First-principles data

Li3NbO4 in I-43m, Y substituting for Nb, 1 in 4 by HSE06 → calculated widest band gap in the vicinity of the Fermi level 3.811 eV, calculated gap between the highest occupied and lowest unoccupied levels 0.682 eV, total spin magnetic moment of the cell 2 μ_B, maximum atom-resolved spin moment 0.575 μ_B
MnCrPt6 in P4/mmm, no. 123 by HSE12s → magnetization M 1.11 μB/atom
AgCuCdSnSe4 in C2, no. 5 by PBEsol → volume per atom 25.6 A^3/atom
Zn2SnGeAs4 in I-4, no. 82 by HSE06 → calculated widest band gap in the vicinity of the Fermi level 0.834 eV, calculated gap between the highest occupied and lowest unoccupied levels 0.834 eV
Fe4Co2PtNi in P4/mmm, no. 123, substitutional gallium on the platinum site, 1 in every 4 substituted by PBEsol → lattice parameter along the a axis 5.097 angstrom, unit-cell parameter c 3.507 angstrom, average distance from the dopant site to its 12 nearest neighbors 2.528 angstrom, ΔV_atom/V_atom -1.031 %
Ta2AlC in R3m, neutral H interstitial, 28-atom cell, from the pure elements by r2SCAN → formation enthalpy 0.14 eV
Ra2VNbO6 in I4/mmm, no. 139, substitutional gadolinium on the radium site, 1 in every 6 substituted by HISS (remark: not the ground state) → total spin magnetic moment of the cell 13.54 μ_B, maximum atom-resolved spin moment 6.999 μ_B
Sc3InAl2N6 in P-3m1, no. 164, neutral aluminum-site vacancy, 48-atom supercell by PBEsol (remark: doubtful: the moment doesn't fit the electron count, so bands are partly filled on this k-mesh) → total spin magnetic moment of the cell 1.133 μ_B, maximum atom-resolved spin moment 0.131 μ_B
Sc3ZrSb2 in P-4m2, no. 115 by N12-SX → electronic density of states near the Fermi level (within about 0.4 eV) 0.570 states/eV per atom
Ti5Ta in P-62m by EAM (force field) (remark: doubtful: the cell is unstable against strain in DFT) → arithmetic mean of the Voigt and Reuss shear moduli 31.31 GPa, isotropic Young's modulus in the Voigt–Reuss–Hill (VRH) scheme 85.75 GPa, c11 144.4 GPa, c12 104.1 GPa, c13 69.46 GPa, c33 211.0 GPa
SnGeSi10 in P3m1, Al substituting for Si (site 9 of 10), 1 in 40 by SevenNet-l3i5 (machine-learned potential) → ΔE_sub 0.10 eV
Mg6La2Si3 in P31m, no. 157, substitutional zirconium on the lanthanum site, 1 in every 12 substituted by HSE06 → electronic density of states near the Fermi level (within about 0.4 eV) 0.176 states/eV per atom
(010)-oriented Rh5Cu surface in C2/m, no. 12, film thickness 5.6 Å by BEEF-vdW → electron work function 5.17 eV
Br4ICl3 in Imm2, no. 44 by PBEsol+D3(BJ) (remark: doubtful: it includes the strain energy of another functional's geometry) → enthalpy of formation -0.43 eV per atom
CaY2Au2CuIn3 in Cm, Li substituting for Au, 1 in 6 by LDA (remark: doubtful: it includes the strain energy of another functional's geometry) → ΔE_sub 1.56 eV
Zr5VRu4 in P4/mmm, no. 123 by PBEsol (remark: not the ground state; doubtful) → electronic density of states near the Fermi level (within about 0.2 eV) 0.679 states/eV per atom, arithmetic mean of the Voigt and Reuss shear moduli 78.86 GPa, isotropic Young's modulus in the Voigt–Reuss–Hill (VRH) scheme 206.7 GPa, c11 319.8 GPa, c12 126.8 GPa, c13 109.7 GPa
(100)-oriented Tl2HgSnTe4 surface in I-42m, no. 121, film thickness 4.2 Å by WC → E_vac − E_CBM 4.47 eV
(100)-oriented Ca2CdSbBi surface in Cmc2_1, no. 36, film thickness 7.0 Å by HSE06 → calculated band gap Eg 0.50 eV
NiGa2O4 in Imma, N substituting for O (next to 3 Ga and 1 Ni), 1 in 16 by N12 (remark: not the ground state) → calculated gap between the highest occupied and lowest unoccupied levels 0.263 eV
Sc2Ir5B4 in Fmmm, no. 69, neutral iridium-site vacancy (site 2 of 3), 33-atom supercell by r²SCAN+SOC → electronic density of states near the Fermi level (within about 0.4 eV) 0.343 states/eV per atom
(110)-oriented Mg2YAg surface in F-43m, no. 216, film thickness 7.4 Å by r2SCAN → calculated band gap Eg 0.00 eV
NbCu2 in P6/mmm, (11-20) surface, 10.6 Å film by r2SCAN → electron work function 4.78 eV
BaPt3Cu2 in P6/mmm, neutral Cu-on-Pt antisite, 36-atom cell by HISS → electronic density of states near the Fermi level (within about 0.4 eV) 0.204 states/eV per atom
La2Ni4AlP3 in P-4m2, no. 115, neutral phosphorus-site vacancy (4-fold site), 30-atom supercell by LDA → electronic density of states near the Fermi level (within about 0.4 eV) 0.671 states/eV per atom
Zr4MnRh3 in P4/mmm, (110) surface, 9.1 Å film by vdW-DF3-opt1 (remark: doubtful) → electronic density of states near the Fermi level (within about 0.2 eV) 0.735 states/eV per atom
(110)-oriented Co4Ga3Ge surface in P4/mmm, no. 123, film thickness 8.0 Å by PBEsol → electron work function 4.86 eV
Mg3Cd2HgTe6 in Cm, no. 8, neutral cadmium-site vacancy (site 1 of 2), supercell size: 36 atoms, reference: pure elements by PBEsol → formation enthalpy 2.67 eV
RhSbSe4 in C2/m, no. 12, 2D form, 4-layer-thick film by HISS+SOC → E_vac − E_CBM 5.08 eV
(110)-oriented Heusler TiNi2Sn surface, film thickness 8.5 Å by WC (remark: doubtful: it includes the strain energy of another functional's geometry) → surface energy γ 1.78 J m⁻²
RbCl (rubidium chloride) in R3m, no. 160, substitutional barium on the rubidium site (site 1 of 2), 1 in every 14 substituted by HSE06 (remark: doubtful) → total spin magnetic moment of the cell 1 μ_B
MoNiAl10 in R-3, no. 148, substitutional cobalt on the nickel site, 1 in every 4 substituted by r2SCAN → electronic density of states near the Fermi level (within about 0.4 eV) 0.471 states/eV per atom
Nb4SeS in Imma by r²SCAN+D3(BJ) → enthalpy of formation -0.72 eV per atom